* Sr4La5In5Ta2O24 (P-1), ion: Bi3+: r2SCAN with spin-orbit coupling, ΔSCF scaled to measurement energy of Bi³⁺'s A band in absorption 3.27 eV
* Sr2La3In2TaO12 (P-1, no. 2), ion: Bi3+, site: La2: r2SCAN with spin-orbit coupling, ΔSCF scaled to measurement energy of Bi³⁺'s A band in absorption 3.73 eV
* LiLa3Ta2O8F4 (C2/c, no. 15): r2SCAN with spin-orbit coupling, ΔSCF scaled to measurement energy of Bi³⁺'s A band in absorption 4.47 eV